Simulation summary

Crystal & Case & Method & Remark & Result \\
\hline
β-Ga$_2$O$_3$ (010) surface without adsorbates & Cl atom (bonded to 2 Ga of the surface) of the adsorbed product of the step TiCl4 → TiCl3* + Cl*, θ = 0.73 nm⁻² & r2SCAN ΔSCF on r2SCAN+rVV10 geometries & not checked against measurements; the surface is metastable, as it has a lower form; the product may have lower forms & Cl 2p3/2 XPS chemical shift referenced to the Cl atom bonded to Ti in the free TiCl$_4$ molecule -0.66 eV; initial-state contribution to the Cl 2p3/2 core-level shift relative to Cl bonded to Ti in gas-phase TiCl$_4$ 0.43 eV; core-hole screening part of the Cl 2p3/2 CLS relative to Cl bonded to Ti in an isolated TiCl$_4$ molecule -1.09 eV \\
gaseous chlorotrimethylsilane (SiMe3Cl) & Cl atom (bonded to Si), isolated molecule & all-electron r2SCAN ΔSCF on r2SCAN+rVV10 geometries & - & Cl 2p3/2 XPS chemical shift referenced to the Cl atom bonded to H in the free HCl molecule -2.06 eV \\